DFT results

HgZn3S4 (Pm), +3% biaxial strain in the (010) plane
functional: PBEsol
strain-induced change in total energy: 14.27 meV per atom
average of the two in-plane principal stresses (tension taken as positive): 3.676 GPa

NaCl-type LaP, shear strain of +1.2% between the [110] and [001] directions
functional: AM05
strain-induced change in total energy: 0.426 meV per atom
shear stress τ: 0.424 GPa

Cu6SnMoS8 (Pm), +0.5% biaxial strain in the (001) plane
functional: PET-MAD-S 1.6 (machine-learned potential)
strain-induced change in total energy: 0.349 meV per atom
average of the two in-plane principal stresses (tension taken as positive): 0.590 GPa

CoNi5O6 (P-3m1), ε_biax = +2.4% in the (0001) plane, all other strains zero
functional: rigid-ion Morse (force field)
strain-induced change in total energy: 13.97 meV per atom
average of the two in-plane principal stresses (tension taken as positive): 9.502 GPa

CdHgSe2 (P-4m2), (001) biaxial strain, ε = -1.5%
functional: LDA
strain-induced change in total energy: 1.487 meV per atom
average of the two in-plane principal stresses (tension taken as positive): -0.585 GPa

LaSb2 (Cmcm), (001) biaxial strain, ε = +0.5%
functional: CHGNet 0.3.0 (machine-learned potential)
remark: doubtful: it relaxed to a cell whose proportions differ from the given one's by over 8%
strain-induced change in total energy: 0.270 meV per atom
average of the two in-plane principal stresses (tension taken as positive): 0.292 GPa

PbSc2B2O7 (R32), ε_[0001] = +1%, uniaxial
functional: PET-OMAD-S (machine-learned potential)
strain-induced change in total energy: 0.337 meV per atom
σ_uniaxial (tensile > 0): 0.624 GPa

InGaSb2 (P3m1), +5.4% shear strain between [1-100] and [0001]
functional: PBEsol
strain-induced change in total energy: 5.488 meV per atom
shear stress τ: 1.033 GPa

Cd2Sb2Te5 (P-3m1), +2.25% [11-20] uniaxial strain, lateral dimensions fixed
functional: LDA
strain-induced change in total energy: 3.681 meV per atom
σ_uniaxial (tensile > 0): 1.835 GPa

CdZnGa4O8 (F-43m), ε_[001] = +3%, uniaxial
functional: PBEsol
strain-induced change in total energy: 3.044 meV per atom
σ_uniaxial (tensile > 0): 3.381 GPa

InGaS2, sheet, -1% biaxial strain in its plane
functional: MACE-MPA-0 (machine-learned potential)
strain-induced change in total energy: 1.637 meV per atom
mean in-plane 2D stress (positive = tensile): -0.840 N/m

MnFe2 (C2/m), -1.6% biaxial strain in the (010) plane
functional: MEAM (force field)
strain-induced change in total energy: 2.526 meV per atom
average of the two in-plane principal stresses (tension taken as positive): -2.201 GPa